Q: What does r2SCAN + harmonic transition-state theory give for interstitial S (S_i) diffusion in Mo1 N1 (Pnma, #62) (kick-out configuration with S in place of N at the energy minimum, transport along the fastest axis [010], 1 bar S2 atmosphere, hypothetical dilute solution with no compound forming) (remark: not checked against measurements; the defect's cell may have distorted, which slightly raises its energy; the small cell strains the interstitial, raising its energy; the barrier along one axis is at rougher settings; a lower path may have been missed)?
A: The log₁₀[Φ/(atoms m⁻¹ s⁻¹)] at 100 °C is -91.5, the log₁₀[Φ/(atoms m⁻¹ s⁻¹)] at 400 °C is -43.2 and the log₁₀[Φ/(atoms m⁻¹ s⁻¹)] at 800 °C is -20.7.

Task: estimate the r2SCAN+rVV10 + harmonic transition-state theory on rescaled r2SCAN geometries and vibrations result for interstitial Ar (Ar_i) diffusion in C1 Ti1 (Fm-3m, #225) (Ar_C at rest (C ejected), p(Ar) = 1 bar, infinite dilution, compound formation suppressed) (remark: not checked against measurements; the lowest interstitial has a host atom off its site, which may take a high barrier to reach; the small cell strains the saddle, raising its energy; a lower path may have been missed).
Answer: log₁₀[Φ/(atoms m⁻¹ s⁻¹)] at 100 °C -186.8, log₁₀[Φ/(atoms m⁻¹ s⁻¹)] at 400 °C -96.1 and log₁₀[Φ/(atoms m⁻¹ s⁻¹)] at 800 °C -54.0

Q: What does PBEsol + harmonic transition-state theory on rescaled r2SCAN geometries and vibrations give for interstitial Br (Br_i) diffusion in Ni3 Si1 (Pm-3m, #221) (Br_Si at rest (Si ejected), p(HBr) = p(H2) = 1 bar, infinite dilution, compound formation suppressed) (remark: not checked against measurements; the small cell strains the interstitial, raising its energy; the small cell strains the saddle, raising its energy; one saddle of the network is mostly a move of host atoms, with an assumed prefactor; reaching this path from the most stable site may cost more)?
A: The log₁₀[Φ/(atoms m⁻¹ s⁻¹)] at 100 °C is -97.9, the log₁₀[Φ/(atoms m⁻¹ s⁻¹)] at 400 °C is -46.7 and the log₁₀[Φ/(atoms m⁻¹ s⁻¹)] at 800 °C is -22.9.

Task: estimate the RPBE + harmonic transition-state theory on rescaled r2SCAN geometries and vibrations result for interstitial C (C_i) diffusion in N1 Nb2 (P-31m, #162) (C on the N site with that N atom displaced, fastest direction, in the (001) plane, 1 bar each of CH4 and H2, dilute limit, no compound formation) (remark: not checked against measurements; the lowest interstitial has a host atom off its site, which may take a high barrier to reach; in the undisturbed crystal it would dissolve less, bind to vacancies more strongly and perhaps move faster; reaching this path from the most stable site may cost more).
Answer: log₁₀[Φ/(atoms m⁻¹ s⁻¹)] at 100 °C -21.2